DFT results

Crystal & Space group & System & Method & Remark & Result \\
\hline
SiI$_{2}$N(CH$_{3}$)$_{2}$ on Si-terminated tetragonal WSi$_{2}$(112) & - & - & rev-vdW-DF2 & this method missed its lab check & formation energy (against CH4(g), NH3(g), SiH4(g), HI(g) and H2(g)) -2.00 eV \\
reaction YCl$_{2}$(NCO)(g) + e⁻ → YCl$_{2}$(g) + NCO⁺(g) + 2e⁻ & - & - & CCSD(T)//ωB97X-D3(BJ) & not checked against measurements & thermochemical threshold energy at 0 K 17.04 eV \\
Ir(111) with a quarter monolayer of O adsorbed at fcc hollows in a (2×2) pattern & - & Cl atom (in CH3Cl2Si; bonded to Si, and to Ir of the surface) of reacted SiMeCl3 (split into CH3Cl2Si (on Ir and O) and Cl (on Ir)), 0.98 nm⁻² coverage & RPBE ΔSCF on r²SCAN+rVV10 geometries & not checked against measurements; other products may be lower & core-level Cl 2p3/2 binding-energy shift (relative to Cl bonded to Si in gaseous SiMeCl3, after adding the adsorbate-free surface's work function) -1.53 eV \\
Pca2₁ HfO$_{2}$ with 6.25% Y on cation sites and 3.12% F on anion sites & - & stress-free, Hf$_{30}$Y$_{2}$O$_{62}$F$_{2}$ SQS supercell, one configuration & DFT (LDA) & not checked against measurements & lattice constant a 5.198 Å; lattice constant b 4.995 Å; lattice constant c 5.023 Å \\
Ge & No. 227 & potassium interstitial at a coherent twin boundary (CTB) lying on (111), q = +1 & HSE06 on r²SCAN geometries (VASP) & not checked against measurements & segregation energy (on the lowest site in the fault, negative if bound) -1.264 eV \\
freestanding ($\bar{1}$11)-oriented monoclinic Hf$_{0.5}$Zr$_{0.5}$O$_{2}$ (P21/c) thin film with a thickness of 6 cation layers & - & Hf and Zr in alternate planes, bare, doped with 1 Ti for Hf per 44 Å² cell, dopants in the middle layers & LDA on r²SCAN+rVV10 geometries & not checked against measurements & solution energy (taking up rutile TiO2 and giving off monoclinic HfO2) 0.347 eV per Ti; magnitude of the change on doping in the vacuum-level step 0.10 eV \\
Si(100)-2×1 surface saturated with H–Si–Si–OH dimers, all oriented the same way within a row & - & F atom (bonded to Si of the surface) of reacted hexafluorobutadiene (split into C4F5 (on Si) and F (on Si)), 0.85 nm⁻² coverage & r²SCAN ΔSCF on r²SCAN+rVV10 geometries & its lab check passed, but had no case like this; other products may be lower & core-level F 1s binding energy (from the vacuum level of the adsorbate-free surface, calibrated to one measured line) 690.18 eV \\
bare NiAl(110) & - & surface Al atom (bonded to 6 Ni and 3 Al, and to Cl and P of the adsorbate; level with the adsorbate-free surface's top heavy atom) beside reacted PCl3 (split into P (on Al and Ni) and 3 × Cl (on Al and Ni)), coverage 1.08 per nm² & PBEsol ΔSCF on r²SCAN+rVV10 geometries & its lab check passed, but had no case like this; other products may be lower & core-level Al 2p3/2 binding-energy shift (relative to the substrate's own line) 0.67 eV \\
Hf$_{2}$Si & No. 140 & randomly located silicon vacancy defects (V_Si), 6.2 defects per 100 lattice sites, i.e. 19% of the Si sublattice & DFT (PBEsol) & - & shortest distance from Si to the nearest Si 2.49 Å; shortest distance from Si to the nearest Hf 2.70 Å; shortest distance from Hf to the nearest Hf 2.82 Å \\
a-InGaZnO (In:Ga:Zn = 2:1:2) & - & In atom (bonded to 6 O; 3.39 Å from the defect) at an O vacancy (charge 0; the missing O was bonded to 1 In, 1 Ga and 1 Zn; nearest metals Zn at 1.7 Å, In at 1.8 Å, Ga at 2.4 Å, Zn at 2.9 Å and In at 3.2 Å) & DFT (r2SCAN) & such values missed their lab check, which had only other elements; a learned potential made the glass & quadrupole coupling C_Q of ¹¹⁵In -191 MHz; field-gradient asymmetry η 0.74 \\
reaction Ir(Me-amd)(CO)* → Ir(CO)* + Me-amd* on Al/Ir-terminated IrAl(110) & - & Me-amd: N,N'-dimethylacetamidinate & RPBE//rev-vdW-DF2 & this method puts whole depositions too far uphill & reaction energy (each species adsorbed separately) 0.20 eV \\
Cu$_{2}$O(100) with bridging OH at an areal density of 5.6/nm², standing in for copper's native oxide & - & H2O adsorbed on a full inhibitor layer of butanethiol (bound by BuSH + OH* → C4H9S* + H2O; 5.6 per nm²), lateral cell area: 1.43 nm² & r²SCAN+rVV10 & - & change in the cell's dipole moment on adsorption (positive if its positive end points outward) 0.19 e Å; zero-point correction to the adsorption energy 0.03 eV; harmonic entropy of adsorption (250 °C, 1 bar) -88 J/(mol K) \\